According to r²SCAN molecular dynamics, a knocked-on oxygen atom in hafnium oxide (HfO2) (monoclinic baddeleyite structure, axes a < b < c, β = 99°, bonded to 4 Hf, 192-atom cell at 0 K, kicked along [-0.2 -0.29 -1], 33° from pointing at a bonded neighbour, on a line that passes 0.9 Å from the O atom 2.5 Å ahead, one trajectory after a recoil of 42.8 eV) has a number of surviving Hf vacancies of 0.00, a number of surviving O vacancies of 1, a number of displaced atoms remaining (interstitial, off-site or antisite) of 2, a like-atom replacement count of 2 and a final distance of the primary recoil atom from its original lattice site of 2.5 Å.